Simulation summary

* HfVGa (Imma): DFT-r2SCAN average volume per atom 16.9 A^3/atom
* YPdGa (Pnma): DFT-r2SCAN DOS at the Fermi level 0.56 per eV per atom